Compound & Space group & Case & Functional & Density of states within about 0.4 eV of the Fermi level [states/eV per atom] \\
\hline
B2 ScZn & Pm$\bar{3}$m & - & DFT (LDA) & 0.908 \\
intermetallic Y$_4$PdGa$_{12}$ & Im$\bar{3}$m & - & DFT-PBEsol & 0.262 \\
niobium tungsten chromium nitride (Nb$_4$WCr$_3$N$_4$) & P4mm & - & r²SCAN-L & 0.366 \\
Mo1 Nb1 Se3 Te1 & P$\bar{3}$m1 & S on the Se site (site 3 of 3), sublattice concentration 1/18 & optB88-vdW & 0.455 \\